{"formula": "N2H4* + I* → NH2NH* + HI* on Mo(321) predosed to 5.4 I per nm²", "case": "1.11 nm² surface supercell", "xc": "optB88-vdW//rev-vdW-DF2", "remark": "the same calculation in rev-vdW-DF2 missed its lab check on clean surfaces' barriers; the layer rearranges into a higher form than its reference, and a lower one may exist; it binds differently on the clean surface", "transition-state energy relative to that on the clean surface, both referenced to the gas phase [eV]": 1.55}
{"formula": "reaction Ru(hfac)2(CO)2* + H* → Ru(hfac)(CO)2* + Hhfac* on Ru(0001) precovered with 5.0 H per nm²", "case": "1.59 nm² cell, Hhfac: hexafluoroacetylacetone (enol), hfac: hexafluoroacetylacetonate", "xc": "rev-vdW-DF2", "remark": "this method missed its lab check on clean surfaces' barriers; the layer rearranges into a higher form than its reference, and a lower one may exist; the search may have missed a lower arrangement of the layer; DFT didn't follow the whole path; the clean surface's cell may differ in width; the clean surface's value is doubtful", "transition-state energy relative to that on the clean surface, both referenced to the gas phase [eV]": -0.48}
{"formula": "surface reaction Ir(acac)3(ads) → Ir(acac)2(ads) + acac(ads) on Ir(111) at an initial Zn coverage of 15.5 nm⁻²", "case": "1.61 nm² cell, acac: acetylacetonate", "xc": "r²SCAN+rVV10//rev-vdW-DF2", "remark": "the same calculation in rev-vdW-DF2 missed its lab check on clean surfaces' barriers; the clean surface was searched harder than the layer; it binds differently on the clean surface; the clean surface's value is doubtful", "transition-state energy relative to that on the clean surface, both referenced to the gas phase [eV]": 2.66}
{"formula": "reaction Rh(MeCp)(chd)* → Rh(cyclo[C(CH2)CHCHCHCH])(chd)* + H* on Rh(111) precovered with 7.6 CO per nm²", "case": "1.57 nm² cell, chd: 1,3-cyclohexadiene", "xc": "RPBE//rev-vdW-DF2", "transition-state energy relative to that on the clean surface, both referenced to the gas phase [eV]": 0.29}